Computed values

| formula | case | functional | remark | isotropic static electronic polarizability [Å3] |
|---|---|---|---|---|
| gaseous YCl3(py) | name: trichloro(pyridine)yttrium | ωB97M-V without VV10//ωB97X-D3(BJ) | not checked against measurements | 21.1 |
| gaseous PdCpH | name: (cyclopentadienyl)hydridopalladium | ωB97M-V without VV10//ωB97X-D3(BJ) | not checked against measurements | 13.7 |
| gaseous Cu(dmae)2 | name: bis(2-dimethylaminoethoxo)copper | ωB97M-V without VV10//ωB97X-D3(BJ) | not checked against measurements | 22.0 |
| gaseous MnCp(CO)(PH3) | name: carbonyl(cyclopentadienyl)(phosphine)manganese | ωB97M-V without VV10//ωB97X-D3(BJ) | not checked against measurements; a ground state's spin is unsure | 18.9 |